First-principles data

With ωB97X-D3(BJ), we obtain for gaseous NbO(NH2)⁻ (quartet, anion of: amidooxoniobium) (remark: a ground state's spin is unsure) a Nb–O distance of 1.734 Å, a Nb–N distance of 2.080 Å and an angle between the Nb–N and Nb–O bonds of 127 deg.
Calculations on gaseous GaH3(AsH3) (name: (arsine)trihydridogallium) with ωB97X-D3(BJ) yield a zero-point vibrational energy (ZPVE) of 1.227 eV, a lowest normal-mode frequency (harmonic) of 106 cm-1 and a highest harmonic vibrational frequency of 2338 cm-1.